Calculated properties

Crystal & Theory & Remark & Electron injection barrier [eV] & Hole injection barrier [eV] & measured \\
\hline
Cu–GaAs (110) interface & r²SCAN with HSE06 band edges & this method failed a lab check: a barrier's change between two contacts on one III–V crystal; this method failed a lab check: a barrier's change between two nitrides or other such compounds on Si or Ge & 0.59 & 0.63 & Cu on GaAs: Schottky barrier for electrons 0.82 eV (single crystal, (110) face, n-type, clean surface, internal photoemission), Schottky barrier for holes 0.45 eV (single crystal, (100) face, p-type, I-V) \\